Computed values

[transition-state theory on r2SCAN+rVV10 (no better than guessing on published processes)] W(110) (bare) against a-Si3N4 terminated by NH2 at 4.3 per nm² and NH at 4.3 per nm², initial uptake of tetrakis(ethylmethylamido)hafnium after the inhibitor butanal (100 Pa; a layer with a one-molecule gap in each cell wherever it stays), precursor supplied at 10 Pa (remark: this method missed its lab check on sticking probabilities; first steps on ideal surfaces, not a film's selectivity; one patch of a glass that a learned potential made; the slab has a lower form; this approach missed its lab check on selectivity; uptake on W(110) may be too high): log10(R_W(110)/R_Si3N4) for uptake at 150 °C = -6.3, log10(R_W(110)/R_Si3N4) for uptake at 250 °C = -5.8, log10(R_W(110)/R_Si3N4) for uptake at 350 °C = -5.2